Q: What does DFT-PBEsol give for rutile-type ruthenium dioxide?
A: The ρ$_0$ × λ (∥ c) is 10.96 10⁻¹⁶ Ω m².